Computed values

| Crystal | Case | Functional | Remark | Shortest bond from adsorbate O to surface Ru [Å] | O-O bond length within the adsorbate [Å] |
|---|---|---|---|---|---|
| O3 adsorbed on Ru(0001) precovered with 9.8 CO per nm² | 1.02 nm² cell | rev-vdW-DF2 | an adsorbed state may be short-lived; it may split as it lands | 1.96 | 1.42 |